Calculated properties

Crystal & Symmetry & Method & ΔE$_{mix}$ vs. Cm InGa$_{2}$BAs$_{4}$ and Cm InGa$_{2}$BP$_{4}$ [meV per atom] \\
\hline
InGa2BAs2P2 & Cm & MS1 & -3.199 \\